HSE06 predicts that a substitutional Si impurity at the Al site (Si_Al) (7-fold site) in SrCu2Al3 [Cmcm] (1 in 12) has a density of states N(E) averaged over approximately EF ± 0.4 eV of 0.175 states/eV per atom.
LDA predicts that a neutral vacancy on the Mg sublattice (V_Mg) in MgSc2In [Fm-3m] (32-atom cell, from the pure elements) (remark: doubtful: it includes the strain energy of another functional's geometry) has an E_f of 1.20 eV.
PBEsol predicts that neutral In on the Cu site (In_Cu) in Cu2InO4 [I4_1/a] (28-atom cell) has a density of states N(E) averaged over approximately EF ± 0.4 eV of 0.379 states/eV per atom, a degree of spin polarisation around EF of 13.21 %, a total magnetic moment per cell of 1.908 Bohr magnetons and a maximum atom-resolved spin moment of 0.304 Bohr magnetons.
PBEsol predicts that the (100) surface of Ba2Au [I4/mcm] (15.7 Å film) has a γ_surf of 0.32 J/m^2.
optB86b-vdW predicts that scandium(III) telluride(11-20) [R-3] (14.1 Å film) has an ionization potential (IP) of 5.54 eV.
MACE-MPA-0 (machine-learned potential) gives Sc4FeGa3(110) [P4/mmm] (11.3 Å film) a γ_surf of 1.30 J/m^2.
r²SCAN predicts that Mn substituting for Ti (site 2 of 3) in Ti5Ru6Zn [C2/m] (1 in 10) has a ΔE_sub of 1.49 eV.
r²SCAN gives SiC3O8 [C2] (remark: doubtful: the cell and its end members may not have kept one structure) an alloy formation enthalpy from the P1 parent compounds SiO2 and CO2 of 23.76 meV atom⁻¹.
r²SCAN gives ordered SrGa0.5Al3.5 [P-4m2] a unit-cell edge length a of 4.454 angstrom and a lattice constant c of 11.14 angstrom.
r2SCANh predicts that LiCuAlGaSe4 [I-4] has a theoretical electronic band gap of 1.96 eV.
LDA gives a neutral vacancy on the Ir sublattice (V_Ir) in ZrIrIn5 [P4/mmm] (28-atom cell) a density of states N(E) averaged over approximately EF ± 0.4 eV of 0.469 states/eV per atom.
HSE06 gives KCl2(010) [C2/m] (6.5 Å film) a theoretical direct gap Eg,dir of 4.016 eV.
r²SCAN gives Ir8Pt(101) [I4/mmm] (10.4 Å film) a theoretical electronic band gap of 0.00 eV.
vdW-DF-cx predicts that the (100) surface of Cd4HgS4Te [Imm2] (6.4 Å film) (remark: doubtful: it includes the strain energy of another functional's geometry) has a γ_surf of 0.52 J/m^2.
PBEsol predicts that a neutral vacancy on the Hf sublattice (V_Hf) in Y2HfRh2 [P4/mbm] (30-atom cell) has a density of states N(E) averaged over approximately EF ± 0.4 eV of 0.727 states/eV per atom.
PBEsol predicts that PtAuAg2(11-20) [R-3m] (7.0 Å film) has a work function Φ of 4.68 eV.
HLE17 predicts that Be2CdSe3 [Fdd2] has a theoretical electronic band gap of 3.18 eV.
r²SCAN gives HfPd5Cu2(100) [I4/mmm] (8.0 Å film) a γ_surf of 1.84 J/m^2.
rev-vdW-DF2 predicts that neutral S on the Se site (S_Se) (site 3 of 3) in Pb6SSe3Te2 [P4mm] (24-atom cell, from the pure elements) (remark: doubtful: it includes the strain energy of another functional's geometry) has an E_f of -0.13 eV.
HSE06 predicts that the (010) surface of Cs2SiH2F4 [C2/m] (8.8 Å film) has a theoretical direct gap Eg,dir of 5.083 eV.
HSE12 predicts that a neutral vacancy on the Hf sublattice (V_Hf) (site 2 of 2) in Hf3Zr4N7 [C2/m] (42-atom cell) has a density of states N(E) averaged over approximately EF ± 0.4 eV of 0.230 states/eV per atom.
rMS-RPBEl predicts that Ca2Mg10AlIn2Ga [C2] has an atomic volume of 24.3 Å3/atom.
MACE-MPA-0+D3(BJ) (machine-learned potential) gives BiInSb2Se6 [Cm] a polycrystalline shear modulus in the Voigt-Reuss-Hill approximation of 16.06 GPa, a VRH Young's modulus of 42.04 GPa and a Poisson's ratio νH in the Hill approximation of 0.309.
PET-MAD-S 1.6 (machine-learned potential) gives Zr2TiS4Se2 [Cm] (remark: doubtful: it includes the strain energy of another functional's geometry) an enthalpy of formation of -1.62 eV atom⁻¹.
r²SCAN predicts that a neutral vacancy on the O sublattice (V_O) (6-fold site) in Sr2RuZnO6 [I4/m] (40-atom cell) has a density of states N(E) averaged over approximately EF ± 0.4 eV of 0.252 states/eV per atom, a degree of spin polarisation around EF of 97.19 %, a total magnetic moment per cell of 10 Bohr magnetons and a maximum atom-resolved spin moment of 1.573 Bohr magnetons.
HSE06 predicts that a (11-20) film of ZrAuGa (about 9 Å thick, with Ag for the outermost Au) has a theoretical electronic band gap of 0.00 eV.
HSE03 predicts that Ta3Au2(001) [I4/mmm] (22.8 Å film) has a density of states N(E) averaged over approximately EF ± 0.2 eV of 0.617 states/eV per atom.
r²SCAN predicts that a substitutional Br impurity at the Te site (Br_Te) in ordered GeSe0.5Te0.5 [R3m] (1 in 7) has a ΔE_sub of 0.47 eV.
WC predicts that a substitutional N impurity at the O site (N_O) (site 6 of 8) in stannic oxide [P1] (12.5% N) (remark: doubtful: differences from other cells or methods may come from unequal k-meshes, smearings or other settings) has a maximum atom-resolved spin moment of 0.326 Bohr magnetons.
SCAN+rVV10 predicts that a substitutional As impurity at the S site (As_S) in BaIn2S2Se2 [Cccm] (1 in 8) has a total magnetic moment per cell of 1 Bohr magnetons and a maximum atom-resolved spin moment of 0.353 Bohr magnetons.
rMS-RPBEl gives MoTlO4 [Cmmm] a theoretical electronic band gap of 0.00 eV.
r²SCAN predicts that Hf5Cr3Zn4N4 [Cm] has a density of states N(E) averaged over approximately EF ± 0.4 eV of 0.420 states/eV per atom, a degree of spin polarisation around EF of 8.39 % and a maximum atom-resolved spin moment of 2.695 Bohr magnetons.